monoclinic Pd2NiAu3Sn6(110) surface [C2/m], 8.1 Å slab; DFT-PBEsol; calculated band gap: 0.0 eV
tetragonal Pd7In(100) surface [I4/mmm], 9.8 Å slab; vdW-DF-cx; calculated band gap: 0.0 eV
Sr3Al2SnGe [Imm2], (100) surface, 10.8 Å film; DFT-HSE06; calculated band gap: 0.0 eV
monoclinic NbWS3Se [Pm], sheet, 1-layer-thick film; TM; calculated band gap: 0.0 eV
Ru5Rh [P-6m2], (11-20) surface, 8.1 Å film; DFT-HSE06; calculated band gap: 0.0 eV
Rh2Pd3, (0001) film, around 11 Å thick, {111} surface in the parent cubic setting, substitutional Cu on the outermost Rh sites; HISS; calculated band gap: 0.0 eV
YSc2S3 [P-3m1], (10-10) surface, 6.4 Å film; HSEsol+SOC; calculated band gap: 0.0 eV
orthorhombic Mg2CdZn2Se5(100) surface [Imm2], 6.2 Å slab; N12; calculated band gap: 2.2 eV
monoclinic KAlS2(001) surface [C2/c], 10.1 Å slab; DFT-PBEsol; calculated band gap: 3.1 eV
NbSnTeS2Se [Cm]; HSE06+D3(BJ); calculated band gap: 0.0 eV
cubic NbNiSn(110) surface [F-43m], 12.6 Å slab; optB86b-vdW; calculated band gap: 0.0 eV
tetragonal Ge3O4 [P42/mbc]; DFT-HSE06; calculated band gap: 3.1 eV
trigonal Sc2Ir3Ga(10-10) surface [P-3m1], 7.6 Å slab; DFT-HSE06; calculated band gap: 0.0 eV
monoclinic Ba2H2BrCl3 [Pm]; DFT-HSE06; calculated band gap: 6.3 eV
tetragonal NbSiSb(101) surface [P4/nmm], 6.6 Å slab; HISS; calculated band gap: 0.0 eV
ScPt2In, (110) film, ≈7-Å-thick layer; DFT-HSE06; calculated band gap: 0.0 eV
Ba2ZnBiSb [Cmc21]; DFT-HSE06; calculated band gap: 0.5 eV
W2Pt4Ni3, (100) film, with a thickness of about 8 Å, orientation given in the ordered crystal's own axes; HSE03; calculated band gap: 0.0 eV
monoclinic Cd3Zn2SeTe4 [Cm]; GW (G₀W₀@PBEsol); calculated band gap: 1.2 eV
hexagonal Ta3AsP2(11-20) surface [P-6m2], 5.0 Å slab; r²SCAN+SOC; calculated band gap: 0.0 eV
SrRuSi2 [P21/m]; HSE12s; calculated band gap: 0.0 eV
triclinic MnVSn2Se8 [P-1]; DFT-r2SCAN (remark: not the ground state); calculated band gap: 0.0 eV
Y2FeC2 [C2/m], (001) surface, 11.3 Å film; DFT-HSE06; calculated band gap: 0.0 eV
Ta4FeCo [I422], (100) surface, 9.0 Å film; HISS; calculated band gap: 0.0 eV
triclinic CsGeTaS5(010) surface [P-1], 13.2 Å slab; HSE12; calculated band gap: 2.4 eV; vs lab value: bulk CsGeTaS5 (triclinic): band gap = 1.99 eV
TiPt3Cu2 [P2/m]; DFT-HSE06; calculated band gap: 0.0 eV
orthorhombic CaMg3F8 [Immm]; mBJ; calculated band gap: 10.7 eV
rhombohedral Mg2HfTiO6 [R3]; TPSS; calculated band gap: 3.5 eV
cubic RhNiZn2(110) surface [Fm-3m], 6.2 Å slab; DFT-r2SCAN; calculated band gap: 0.0 eV
monoclinic Li5AgV2S6Se2 [Cm]; DFT-HSE06; calculated band gap: 2.4 eV
CsCl-type CaHg(110) surface, 15.8 Å slab; DFT-PBEsol; calculated band gap: 0.0 eV; vs lab value: bulk CaHg (B2 (CsCl type), Pm-3m): band gap = 0 eV (a metal, no gap)
monoclinic NaLa2TlSe4 [P2/m]; DFT-HSE06; calculated band gap: 2.1 eV